DFT results

tetragonal (P42/nmc) Hf<sub>0.5</sub>Zr<sub>0.5</sub>O<sub>2</sub> doped with 6.25 at.% Ti (cation basis) (coherent with the (111) plane of the polar phase at -2% biaxial strain, in its own most stable orientation, one SQS supercell (Hf<sub>15</sub>Zr<sub>15</sub>Ti<sub>2</sub>O<sub>64</sub>)) was studied in r2SCAN+rVV10 (remark: the tetragonal cell is distorted, and is tetragonal only on average), where its effective coordination number of Ti equals 4.2, its mean bond length of Ti equals 1.883 Å, its effective coordination number of Hf equals 6.4, its mean bond length of Hf equals 2.116 Å, its effective coordination number of Zr equals 6.6 and its mean bond length of Zr equals 2.139 Å.
The Ge vacancy in rutile germanium oxide in No. 136 (-4 charge state, 1 × 10²⁰ defects per cm³, excluding phonon scattering by free carriers) was studied in HSE06 (partly with r2SCAN force constants) + T-matrix and Boltzmann transport (remark: the same calculation in r2SCAN missed its lab check on dopants that give free carriers; the defect's scattering is probably a little low; the change in the bonds probably reaches beyond the atoms calculated; a lower structure may have been missed; this charge state may not be the stable one), where its lattice thermal conductivity at 300 K (perpendicular to c) equals 29.3 W/(m K) and its lattice thermal conductivity at 300 K (along c) equals 44.5 W/(m K).
Slip by 1/2[110] on (001) in CdTe in F-43m (between atomic planes 1.64 Å apart) was studied in PBEsol on r2SCAN geometries (remark: not checked against measurements), where its unstable stacking fault energy (relaxed only along the normal) equals 961 mJ/m².
Within PBEsol, rutile TiO2 with 1 Ba for Ti and 2 Ta for Ti in 8 formula units (lowest arrangement found, stress-free, space group Cm) (remark: not checked against measurements; the rutile cell is probably only metastable; the rutile cell is partly reconstructed) is found to have a lowest zone-center optical phonon (24-atom cell, no LO-TO splitting) of 40 cm-1 and a highest zone-center optical phonon (24-atom cell, no LO-TO splitting) of 888 cm-1.
Within RPBE//rev-vdW-DF2, MeCpH adsorbed on Rh(111) (MeCpH: 1-methylcyclopentadiene) (remark: the same calculation in rev-vdW-DF2 missed its lab check) is found to have an adsorption energy (negative if bound) of -0.65 eV and a formation energy (against CH4(g) and H2(g)) of 6.48 eV.
substitutional P at a lattice site 4.0 Å below the ferromagnetic Co(0001) surface was studied in r2SCAN+rVV10 on rescaled rev-vdW-DF2 geometries (remark: the same calculation in rev-vdW-DF2 missed its lab check on pure metals), where its substitution energy (P taken from gaseous PH3 minus 3/2 H2, Co returned to ferromagnetic solid Co) equals -0.60 eV.
A C atom (bonded to N and 3 C; C-N 1.46 Å, C-C 1.54 to 1.55 Å) of intact adsorbed W(NtBu)2(NMe2)2 on pristine α-Al<sub>2</sub>O<sub>3</sub>(0001) (areal coverage of 0.73 per square nanometer) was studied in PBEsol ΔSCF on r2SCAN+rVV10 geometries (remark: its lab check passed, but had no case like this), where its core-level C 1s binding energy (from the vacuum level of the adsorbate-free surface, calibrated to one measured line) equals 292.32 eV.
Within transition-state theory on rev-vdW-DF2//r2SCAN+rVV10, the reaction MoO2Cl2 → MoO2Cl* + Cl* (dissociative adsorption) on clean Pt(111) (1.07 nm² slab cell) (remark: r2SCAN+rVV10 missed its lab check on barriers; a higher saddle may lie on the way; a lower path may exist; its electronic state is in doubt; the saddle covers only a later part of the step; the saddle may be that of another motion) is found to have a log10 of the rate constant of crossing the barrier in s⁻¹ (from the start of the path, 100 °C) of 11.5, a log10 of the rate constant of crossing the barrier in s⁻¹ (from the start of the path, 200 °C) of 11.7, a log10 of the rate constant of crossing the barrier in s⁻¹ (from the start of the path, 300 °C) of 11.8 and a log10 of the rate constant of crossing the barrier in s⁻¹ (from the start of the path, 400 °C) of 11.9.
The reaction O-H* + Ru(PhEt)(Et-chd) → O-Ru(PhEt)(Et-chd·H)* (Ru(PhEt)(Et-chd) = (1-ethyl-1,4-cyclohexadiene)(ethylbenzene)ruthenium) on hydroxylated m-ZrO<sub>2</sub>(-111) with 4.5 bridging OH/nm² (10 Pa gas pressure, 1.33 nm² cell) was studied in transition-state theory on rev-vdW-DF2//r2SCAN+rVV10 (remark: this method missed its lab check on sticking probabilities; a lower path may exist; the product can fall back, so it assumes a further step that takes 1 s; with estimated vibrations), where its log10 of the net rate per site in s⁻¹, ignoring competing reactions (150 °C) equals -16.1, its log10 of the net rate per site in s⁻¹, ignoring competing reactions (250 °C) equals -16.0, its log10 of the net rate per site in s⁻¹, ignoring competing reactions (350 °C) equals -15.9 and its log10 of the net rate per site in s⁻¹, ignoring competing reactions (450 °C) equals -15.8.
a 3-layer stack of α-In2Se3 (fourfold side down) in AbBcA BcCaB CaAbC stacking (stacking written from the bottom layer up, anion sites capitalized) was studied in rev-vdW-DF2 with spin-orbit coupling (remark: not checked against measurements; rough, as the gap is nearly or fully closed), where its valence band maximum relative to the vacuum above (at 0.30 of the way from Γ to M) equals -6.458 eV, its share of the valence band maximum on layer 1 from the bottom equals 0.00 %, its share of the valence band maximum on layer 2 from the bottom equals 0.00 %, its share of the valence band maximum on layer 3 from the bottom equals 100 %, its conduction band minimum relative to the vacuum above (at 0.15 of the way from Γ to K) equals -6.519 eV and its share of the conduction band minimum on layer 1 from the bottom equals 45 %.
the reaction MoH2Cp2* + O* → MoH2(cyclo[CCHCHCHCH])(Cp)* + OH* on Mo(110) was studied in optB88-vdW//rev-vdW-DF2 (remark: this method puts whole depositions too far uphill), where its reaction energy (each species adsorbed separately) equals -1.23 eV.
Within HISS, Si dangling bond back-bonded to two Si and one O near the Al<sub>2</sub>O<sub>3</sub>/Si(001) interface (0.6 Å into the Si from interface 2, the lower (001) face of Si against Al2O3, Fermi level at the VBM of Si, against H2 molecules) (remark: one site in one model; not checked against measurements) is found to have a formation energy from the H-passivated site (charge +1) of 0.90 eV, a formation energy from the H-passivated site (charge 0) of 1.31 eV and a formation energy from the H-passivated site (charge -1) of 2.09 eV.
Be-substituted rocksalt MgO (1 Be_Mg per 16-f.u. cell) ((001) epi layer, fully strained to TiN, sp. gr. C1m1) was studied in LDA (remark: not checked against measurements), where its theoretical band gap equals 4.84 eV.
Mg-site Pd (Pd<sub>Mg</sub>) in magnesia (MgO) (most stable geometry for each charge state) was studied in HSE06 (remark: the supercell may bias an open shell's anisotropy; not checked against measurements), where its change in formation energy at a hydrostatic volume change of -1.5% (charge -1, Fermi level at the valence band top) equals 165 meV, its change in formation energy at a hydrostatic volume change of +1.5% (charge -1, Fermi level at the valence band top) equals -160 meV, its change in formation energy at -2% biaxial strain in the (001) plane in the most favourable orientation (charge -1, Fermi level at the valence band top) equals 75 meV, its change in formation energy at +2% biaxial strain in the (001) plane in the most favourable orientation (charge -1, Fermi level at the valence band top) equals -423 meV, its change in formation energy at -1% strain under uniaxial stress along [110] in the most favourable orientation (charge -1, Fermi level at the valence band top) equals -5 meV and its change in formation energy at +1% strain under uniaxial stress along [110] in the most favourable orientation (charge -1, Fermi level at the valence band top) equals -141 meV.
Within ωB97X-D3(BJ), gaseous IrHF2⁻ (doublet, anion of: difluorohydridoiridium) is found to have a Hirshfeld charge on the Ir atom of -0.14 e, a Hirshfeld charge on the H atom of -0.07 e, a Hirshfeld charge on each F atom of -0.39 e, a Hirshfeld spin population on the Ir atom of 0.88, a Hirshfeld spin population on the H atom of -0.01 and a Hirshfeld spin population on each F atom of 0.06.
the 2nd TS for Si-N cleavage with OH⁻(aq) as the etching species and the Si(CH<sub>3</sub>)<sub>3</sub>-NHSiH<sub>3</sub> cluster standing in for SiCN (3 further explicit waters, etchant at 1 mol/L, associative path; at this point: Si-N breaks and H transfer) was studied in ωB97M-V/SMD//B3LYP-D4, where its Si-N Wiberg bond order (bond to the leaving group) equals 0.37, its intrinsic atomic orbital charge on the central Si equals 1.48 e and its intrinsic atomic orbital charge on the leaving N equals -1.07 e.